r2SCAN-D4//ωB97X-D3(BJ) predicts that the gas-phase dissociative electron attachment e⁻ + SnCpMe3 → SnMe3 + Cp⁻ (remark: not checked against measurements) has a thermochemical threshold energy at 0 K of 0.57 eV.

PBE0-D3(BJ)//ωB97X-D3(BJ) gives the gas-phase dissociative electron attachment e⁻ + Ga(C5Me5) → Ga + C5Me5⁻ (remark: not checked against measurements) a thermochemical threshold energy at 0 K of 2.10 eV.

PBE0-D3(BJ)//ωB97X-D3(BJ) gives dissociative ionization of gaseous CClI3 into CClI2 + I⁺ + 2 e⁻ by electron impact a thermochemical threshold energy at 0 K of 11.87 eV.

r2SCAN-D4//ωB97X-D3(BJ) gives the gas-phase dissociative ionization e⁻ + RhCl4 → RhCl3 + Cl⁺ + 2 e⁻ (remark: not checked against measurements; a ground state's spin is unsure) a thermochemical threshold energy at 0 K of 15.42 eV.

ωB97M-V//ωB97X-D3(BJ) predicts that the gas-phase dissociative ionization e⁻ + GeH2Et → GeH2⁺ (as loosely held pieces) + C2H5 + 2 e⁻ (remark: not checked against measurements) has a thermochemical threshold energy at 0 K of 10.67 eV.

B2GP-PLYP-D3(BJ)//ωB97X-D3(BJ) predicts that the gas-phase DI channel e⁻ + GaHBr2 → 2e⁻ + GaBr2⁺ + H (remark: not checked against measurements) has a thermochemical threshold energy at 0 K of 10.87 eV.

r2SCAN-D4//ωB97X-D3(BJ) predicts that the gas-phase dissociative electron attachment e⁻ + TiCpCl → TiCp⁻ + Cl (remark: not checked against measurements; a ground state's spin is unsure; an electronic state is unsure) has a thermochemical threshold energy at 0 K of 5.14 eV.

B2GP-PLYP-D3(BJ)//ωB97X-D3(BJ) predicts that the reaction MoCl4(NH2)(g) + e⁻ → MoCl3(NH2)(g) + Cl⁻(g) (remark: not checked against measurements) has a thermochemical threshold energy at 0 K of -0.87 eV.

r2SCAN-D4//ωB97X-D3(BJ) gives the reaction CF3CH2OCF2CHF2(g) + e⁻ → CF3CH2OCF2(g) + CHF2⁻(g) (parent molecule: 1,1,2,2-tetrafluoroethyl 2,2,2-trifluoroethyl ether) (remark: not checked against measurements) a thermochemical threshold energy at 0 K of 3.20 eV.

ωB97M-V//ωB97X-D3(BJ) predicts that dissociative electron attachment to gas-phase SiCl2(OH) yielding SiCl(OH)⁻ + Cl (remark: not checked against measurements) has a thermochemical threshold energy at 0 K of 2.24 eV.

B2GP-PLYP-D3(BJ)//ωB97X-D3(BJ) gives the gas-phase ion-pair formation e⁻ + WCp(CO)2(NO) → W(CO)2(NO)⁺ + Cp⁻ + e⁻ (remark: not checked against measurements) a thermochemical threshold energy at 0 K of 11.02 eV.

r2SCAN-D4//ωB97X-D3(BJ) predicts that the gas-phase dissociative electron attachment e⁻ + InHI2 → InHI⁻ + I (remark: not checked against measurements) has a thermochemical threshold energy at 0 K of 0.53 eV.

PBE0-D3(BJ)//ωB97X-D3(BJ) predicts that the gas-phase ion-pair formation e⁻ + GeCpCl3 → GeCl3⁻ + Cp⁺ + e⁻ (remark: not checked against measurements) has a thermochemical threshold energy at 0 K of 6.98 eV.

r2SCAN-D4//ωB97X-D3(BJ) gives dissociative electron attachment to gas-phase PdOCl yielding PdO⁻ + Cl (remark: not checked against measurements) a thermochemical threshold energy at 0 K of 1.70 eV.

PBE0-D3(BJ)//ωB97X-D3(BJ) predicts that the gas-phase dissociative electron attachment e⁻ + Hdmap → (CH3)2NCH2C(CH3)OH + H⁻ (parent molecule: 1-dimethylamino-2-propanol) (remark: not checked against measurements) has a thermochemical threshold energy at 0 K of 3.09 eV.

B2GP-PLYP-D3(BJ)//ωB97X-D3(BJ) predicts that the gas-phase ion-pair formation e⁻ + RuEt(CO) → RuEt⁻ + CO⁺ + e⁻ (remark: not checked against measurements) has a thermochemical threshold energy at 0 K of 16.05 eV.